α-cristobalite SiO$_2$(101) surface with 4.9 single silanol groups/nm², reaction Y-O-H* + GaMe3 → Y-O-GaMe2* + CH4 (next cycle's ligand exchange; following O-H* + YCp3 → O-Y(C5H5)2* + CpH and then O-Y(C5H5)2* + H2O → O-Y(C5H5)(OH)* + CpH and then O-Y(C5H5)(OH)* + H2O → O-Y(OH)2* + CpH; the grafted Y is bonded to three O and one OH of the surface), calculated in a cell of 1.63 square nanometers by r2SCAN+rVV10 (remark: a surface group had already gained or lost an atom, unlike in the equation; the starting fragment isn't quite the equation's) -> saddle-point distance R(H···C) of the bond formed in the reaction 1.40 angstrom, saddle-point distance R(Ga···O) of the bond formed in the reaction 1.93 angstrom, TS bond length of the scissile O-H bond 1.27 angstrom, TS bond length of the scissile Ga-C bond 2.23 angstrom, lower bound on the imaginary frequency of the transition state 1379 1/cm
hydroxylated α-Al2O3(0001), with 15.3 bridging OH per nm², reaction O-H* + GeMe4 → O-GeMe3* + CH4 (first ligand exchange), 1.37 nm² cell by r2SCAN+rVV10 -> saddle-point distance R(H···C) of the bond formed in the reaction 1.84 angstrom, saddle-point distance R(Ge···O) of the bond formed in the reaction 1.96 angstrom, TS bond length of the scissile O-H bond 0.99 angstrom, TS bond length of the scissile Ge-C bond 2.57 angstrom